formula; space group; system; theory; remark; result
Ta2NbAsP2; Amm2, #38; -1% axial strain in the [001] direction; PBEsol; without LO-TO splitting; highest zone-center phonon frequency 377 cm⁻¹
KSrMgIn; F-43m; -; optB86b-vdW; doubtful: it includes the strain energy of another functional's geometry; formation energy 0.0 eV per atom
Hg2Zn4SeTe5; P3m1, #156; -; PBEsol; -; volume 29 Å³ per atom
half-Heusler TiCoAs; -; -; r²SCAN; -; "shear modulus (Hill average) 99.93 GPa; Young's modulus (Hill average) 252.6 GPa; elastic constant C11 306.1 GPa; elastic constant C12 114.4 GPa; elastic constant C44 102.7 GPa"
SnSiO4; I-4; -; LDA; -; theoretical smallest direct gap 3.679 eV
Ba2WO5; Pnma; +2.4% uniaxial strain along [100]; r²SCAN; -; "energy relative to the unstrained cell 2.628 meV/atom; uniaxial stress, positive in tension 2.111 GPa"
Ti-Sn compound Ti2Sn; P63/mmc, #194; under biaxial strain of -3% in the (0001) plane; r²SCAN; -; strain normal to the (0001) plane 1.150 %
Ti-W-Al compound Ti2WAl3; P-3m1, #164; -; PET-OMAD-S (machine-learned potential); -; formation energy -0.2 eV per atom
EuIn2O4I; P4/mmm, #123; -; PBEsol; doubtful: the cell is unstable against strain in DFT; "elastic constant C11 163.7 GPa; elastic constant C12 70.03 GPa; elastic constant C13 11.70 GPa; elastic constant C33 68.97 GPa; elastic constant C44 -29.85 GPa"
SiGe3; R3m; -; PBEsol; -; lowest optical phonon at the zone centre (negative if imaginary) 53.30 cm⁻¹
aluminum indium phosphide Al2InP3; P6322, #182; -; vdW-DF3-opt2; -; "density of states within about 0.4 eV of the Fermi level 0.323 states/eV per atom; energy of mixing from AlP and InP in the P63/mmc structure 80.15 meV/atom"
Ga2Te2S; Cc, #9; -; r²SCAN; -; "mean distance from S to its 2 nearest neighbours 2.333 Å; mean distance from Te to its 2 nearest neighbours 2.610 Å"
Au3NbTe4; P-43m; -; PBEsol; -; formation energy -0.2 eV per atom
KFeO6Cl; P312; -; PBEsol; -; "shear modulus (Hill average) 34.52 GPa; Young's modulus (Hill average) 88.68 GPa; elastic constant C11 212.2 GPa; elastic constant C12 87.50 GPa; elastic constant C13 19.25 GPa; elastic constant C33 67.71 GPa"
Cs2K2Mg4Bi3Sb; I4mm, #107; -; HSE06; -; "density 4.505 g/cm³; mean distance to the nearest neighbour 3.220 Å; lattice constant a 6.982 Å; lattice constant c 18.00 Å; mean distance from the Bi site to its 4 nearest neighbours 3.007 Å"
Ta-W-Ru compound TaW2Ru; C2/m, #12; -; HISS; -; volume 16 Å³ per atom
potassium indium bromide K3InBr4; I4/mmm, #139; ε_biax = +3.6% in the (001) plane, all other strains zero; r²SCAN; -; "lowest optical phonon at the zone centre (negative if imaginary) -37.09 cm⁻¹; mean electronic relative permittivity 3.014; long-wavelength refractive index (mean over directions) 1.736"
zirconium hafnium aluminum carbide ZrHf3Al2C2; P3m1, #156; -; PET-OMAD-S (machine-learned potential); -; volume 16 Å³ per atom
Ba2BN2Cl; R-3m; -; LDA; doubtful; hole mass (harmonic mean over directions) 1.937 m_e
Cu2Au2Ag; C2/c; -; EAM (force field); -; volume 15 Å³ per atom
chalcopyrite ZnSiAs2; I-42d; at 2 GPa; r²SCAN; -; lowest optical phonon at the zone centre (negative if imaginary) 79.12 cm⁻¹
Al-Hf-Bi compound AlHfBi; P4/nmm, #129; -; r²SCAN; without LO-TO splitting; highest zone-center phonon frequency 268 cm⁻¹
sodium lithium magnesium telluride NaLiMgTe2; P3m1, #156; -; PET-OMat-S (machine-learned potential); without LO-TO splitting; highest zone-center phonon frequency 304 cm⁻¹
CaLa2SnO; P4/mmm; -; r²SCAN+rVV10; -; volume 25 Å³ per atom
Ga2AlBSb4; P3m1, #156; under biaxial strain of -2% in the (0001) plane; r²SCAN; -; "lattice constant a 4.090 Å; lattice constant c 14.03 Å; density 5.426 g/cm³; mean distance to the nearest neighbour 2.494 Å; shortest distance from Ga to its first shell of neighbours 2.569 Å; longest distance from Ga to its first shell of neighbours 2.648 Å"
barium silver silicide BaAgSi3; I4mm, #107; -; HSE06; -; theoretical band gap 0.0 eV
hafnium tin platinum selenide HfSnPtSe6; R3, #146; -; LDA; -; mean electron effective mass 1.13 electron masses
ordered Sn0.25Ge0.125Si0.625; P-42m, #111; -; r²SCAN; -; hole mass (harmonic mean over directions) 0.155 m_e
Ti7Cr; Cmmm; -; HSE06; -; theoretical band gap 0.0 eV
Co-Hf-Ga compound Co2HfGa; P4/mmm, #123; under biaxial strain of -1.5% in the (001) plane; r²SCAN; -; theoretical band gap 0.0 eV
CrIn2SbO8; Cmmm; on the lattice of MoIn2SbO8; M06-SX; -; largest spin moment on one atom 1.635 μB
ZrTa2CN2; I4mm, #107; -; r²SCAN; -; "density 12.04 g/cm³; mean distance to the nearest neighbour 2.189 Å; lattice constant a 3.155 Å; lattice constant c 13.66 Å; mean distance from the Ta site to its 6 nearest neighbours 2.252 Å"